Simulation summary

| formula | symmetry | system | method | remark | result |
|---|---|---|---|---|---|
| La4MgIn3 | R-3m, #166 | - | PET-MAD-S 1.6 (machine-learned potential) | - | ΔHf -0.5 eV per atom |
| (11-20)-oriented Pt2NiSi4 surface | R-3m, #166 | 9.4 Å thick layer | r²SCAN | - | surface energy 1.4 J/m2 |
| (001)-oriented TaV2N surface | C2/m, #12 | 11.2 Å thick layer | PBEsol | - | density of states within about 0.2 eV of the Fermi energy 0.791 states/eV per atom; spin polarisation near the Fermi level -13.46 %; max. atomic spin moment ms 0.879 Bohr magnetons |
| HfWTi2C4 | R-3m, #166 | N on the C site (next to 3 Hf and 3 Ti), 1-in-16 replacement | PBEsol | - | substitution energy -2.1 eV |
| Sc2Ga2Al | P4/mbm | neutral Ga vacancy, 30-atom cell, from the pure elements | MS-B86bl | doubtful: it includes the strain energy of another functional's geometry | E_f 1.7 eV |
| Sc5GeTe5 | P-1 | I substituting for Te (site 3 of 3), 1 in 15 | HSE06 | - | substitution energy 0.7 eV |
| NaMg2InSe4 | I-42m | - | HISS | - | theoretical VBM–CBM gap 3.4 eV |
| NbIr7 | Fm-3m | neutral Ir vacancy (next to 10 Ir and 2 Nb), 32-atom cell | r²SCAN | - | mean radial displacement of the defect's first coordination shell (positive outward) -0.026 Å; largest host-atom relaxation distance 0.110 Å |
| technetium trichloride | C2/m, #12 | neutral Cl-site vacancy (site 2 of 2), in the chlorine-rich limit, using a cell of 32 atoms | rVV10 | - | E_f 2.9 eV |
| (001)-oriented SnSSe surface | F-43m, #216 | 10.6 Å thick layer | r²SCAN | - | surface energy 0.3 J/m2 |
| (001)-oriented IrNi surface | I41/amd, #141 | 11.2 Å thick layer | PBEsol | - | work function 5.4 eV |
| Cd2HgSeTe2 | Cm, #8 | neutral Cd antisite on the Hg site, 36-atom cell, chemical potentials of the pure elements | LDA | doubtful: it includes the strain energy of another functional's geometry | E_f -0.5 eV |
| ZrCoNiSn | F-43m, #216 | - | optB88-vdW | - | density of states within about 0.4 eV of the Fermi energy 0.918 states/eV per atom |
| Cd6Zn2SSe7 | P3m1 | neutral Cd vacancy (site 4 of 6), 48-atom cell | HSE06 | doubtful | total magnetic moment per cell 0.077 Bohr magnetons |
| half-Heusler LuPtSb | F-43m, #216 | - | HISS | - | theoretical VBM–CBM gap 0.8 eV |
| Ca2TiGeO6 | I4/m | - | MACE-MPA-0 (machine-learned potential) | - | ΔHf -2.8 eV per atom |